{"compound": "KBC", "space_group": "P6₃/mmc, #194", "method": "GGA-PBEsol", "bulk modulus B [GPa]": 125}
{"compound": "Te₂P₂S", "space_group": "R-3m, #166", "method": "rVV10", "bulk modulus B [GPa]": 40}
{"compound": "SrInF6", "space_group": "Fm-3m", "method": "HSE06 hybrid DFT", "bulk modulus B [GPa]": 25}
{"compound": "TaNb₂Co₂Mo", "space_group": "Cmmm, #65", "method": "GGA-PBEsol", "bulk modulus B [GPa]": 228}
{"compound": "Ga4S4TeSe", "space_group": "Imm2", "method": "PET-OMAD-S (machine-learned potential)", "bulk modulus B [GPa]": 27}
{"compound": "TaCu", "space_group": "Pnma, #62", "method": "GGA-PBEsol", "bulk modulus B [GPa]": 200}
{"compound": "ZrHfNbN3", "space_group": "P3m1", "method": "HSE06 hybrid DFT", "bulk modulus B [GPa]": 295}
{"compound": "ordered CdS₀.₈Se₀.₂", "space_group": "Cm, #8", "method": "Stillinger-Weber (force field)", "bulk modulus B [GPa]": 59}
{"compound": "ZrPtGe", "space_group": "P6₃mc, #186", "method": "PET-OMat-S (machine-learned potential)", "bulk modulus B [GPa]": 139}
{"compound": "CaPtGeSi2", "space_group": "I4mm", "method": "PET-OMat-S (machine-learned potential)", "bulk modulus B [GPa]": 92}
{"compound": "Ag2CdPbS2Se2", "space_group": "Fmm2", "method": "SevenNet-l3i5 (machine-learned potential)", "bulk modulus B [GPa]": 45}
{"compound": "Hf2TiRh", "space_group": "P4/mmm", "method": "GGA-PBEsol", "bulk modulus B [GPa]": 147}